When the reaction CH2C(C)C(C)CH2O* → CH2C(C)C(C)CHO* + H* on Ru(0001) is calculated with rev-vdW-DF2, the dTS(C-H), breaking bond is 1.59 Å, the magnitude of the imaginary frequency at the transition state in the rigid-slab approximation is 849 1/cm, the transition-state net Bader charge of the adsorbate is -1.66 e and the ZPE correction to the forward barrier is -0.18 eV.